Computed values

Crystal; Symmetry; System; Method; Work function Φ [eV]
Y₅Ga₃(0001); P6₃/mcm, hexagonal; -; DFT-r2SCAN; 2.9
RbAu₃Ga₂(110); Pnma, orthorhombic; -; DFT-r2SCAN; 3.5
monoclinic CoGe(510); -; spin polarisation off; DFT-r2SCAN; 4.8
Tb2PdGe2; C2/m; (20-1) surface; DFT-r2SCAN; 3.1
RbCeCuTe₄(111); P4/nmm, tetragonal; -; r2SCAN+rVV10; 4.2
Sn₄Se₄Br(110); I4/m, tetragonal; -; RPBE; 5.0
Ti₂MoGe₂(201); P4/mbm, tetragonal; -; DFT-r2SCAN; 4.5
InSn4Bi; C2/m; (112) surface; RPBE; 3.8
YPt₂Sn(101̄3); P6₃/mmc, hexagonal; -; DFT-r2SCAN; 3.9
Y₂In(010); Pnma, orthorhombic; -; DFT-r2SCAN; 3.5
Sc₂ZrN(001); Immm, orthorhombic; -; r2SCAN+rVV10; 3.4
CaAcIn; P63/mmc; (0001) surface; DFT-PBEsol; 2.7
Co₅Ir₃(201̄); C2/c, monoclinic; -; DFT-r2SCAN; 5.1
Sc6CoRu5; Immm; (112) surface; DFT-r2SCAN; 3.7
V₆Si₅(101); Ibam, orthorhombic; -; DFT-PBEsol; 4.4
TlCuTe; P-6m2; (11-22) surface; r2SCAN+rVV10; 4.5
ScTaOs₂(110); Fm3̄m, cubic; -; DFT-r2SCAN; 4.5
Hf5NiSn3; P63/mcm; (10-10) surface, no spin; DFT-r2SCAN; 4.3
Zr₆Nb₆C₁₁(331̄); C2/m, monoclinic; -; DFT-r2SCAN; 3.5
Fe₄CoGa₂(011̄8); R3̄m, rhombohedral; -; DFT-r2SCAN; 4.2
La₅Pb₄(001); Pnma, orthorhombic; -; r2SCAN+rVV10; 2.7
Sc₃ZnGa₂(113); Cmcm, orthorhombic; -; DFT-r2SCAN; 3.8
Ti₅Ir₃(111); P4/mmm, tetragonal; -; DFT-r2SCAN; 4.1
MgNi₂Sn(221); Fm3̄m, cubic; spin polarisation off; DFT-r2SCAN; 4.0
NiSnP; P21/c; (010) surface, no spin; DFT-r2SCAN; 4.7
thiospinel CuRh₂S₄(111); -; -; DFT-r2SCAN; 5.0
Ca₃Ni₂Ga₉(011); Immm, orthorhombic; spin polarisation off; r2SCAN+rVV10; 4.1
B2 FeCo(211); Pm3̄m, cubic; -; DFT-r2SCAN; 4.2
MnCo₄Ga₅(100); P4/mmm, tetragonal; -; DFT-r2SCAN; 4.1
La4S2Cl3; P-3m1; (0001) surface; r2SCAN+rVV10; 3.9
KAg₂Te₂(101); P2₁/m, monoclinic; -; r2SCAN+rVV10; 3.9
Hf₂Ni₂Pd(110); P4/mbm, tetragonal; spin polarisation off; DFT-r2SCAN; 4.0